First-principles data

Task: estimate the r²SCAN result for Li5RuO4 (C2/m).
Answer: mean distance from the Ru site to its 4 nearest neighbours 1.958 Å